Formula  Symmetry  Theory  Elastic constant C11 [GPa]  Elastic constant C12 [GPa]  Elastic constant C13 [GPa]  Elastic constant C33 [GPa]  Elastic constant C44 [GPa]
Mg4AuZr  P6/mmm  PET-OMAD-S (machine-learned potential)  119.3  37.09  30.20  166.8  -8.56